DFT results

crystal & symmetry & case & theory & remark & E$_m$ [eV] \\
\hline
magnesium monoxide & Fm$\bar{3}$m & migration of the Na$_{\mathrm{Mg}}$–V$_{\mathrm{Mg}}$ pair, path: the lowest for long-range travel, charge -3 & r2SCAN & the pair may not be bound; not checked against measurements & 1.76 \\
bixbyite diindium trioxide & Ia$\bar{3}$ & migration of the Co interstitial, path: the lowest for long-range travel, charge +2 & HSE06 & not checked against measurements & 0.83 \\